Computed values

compound	space group	system	theory	remark	result
orthorhombic Cu2GeSe3	-	(010) slab, t_film = 17.8 Å	DFT-LDA	doubtful: it includes the strain energy of another functional's geometry	surface energy 0.41 J/m2
PtS	P4_2/mmc	-	vdW-DF2	-	shear modulus (Hill average) 30.04 GPa; Young's modulus (Hill average) 82.31 GPa; elastic constant C11 156.8 GPa; elastic constant C12 46.43 GPa; elastic constant C13 87.71 GPa; elastic constant C33 238.1 GPa
MoN	P6_3/mmc	(10-10) slab, t_film = 12.3 Å	BLYP	-	density of states within about 0.2 eV of the Fermi level 0.547 states/eV per atom
LuOF	R-3m	(0001) slab, t_film = 6.2 Å	HSE06@PBE	-	electron affinity 1.78 eV
tetrataenite (FeNi)	-	(110) slab, t_film = 8.7 Å	r2SCAN meta-GGA	doubtful: it includes the strain energy of another functional's geometry	surface energy 2.58 J/m2
BeTiB	P-6m2	(11-20) surface, 6.6 Å film	DFT (PBE)	-	density of states within about 0.2 eV of the Fermi level 0.776 states/eV per atom
Ag3In2BiO6	C2/m	-	DFT (PBE)	-	bulk modulus 96 GPa
α-LaC2	-	-	DFT (PBEsol)	-	density of states within about 0.4 eV of the Fermi level 0.326 states/eV per atom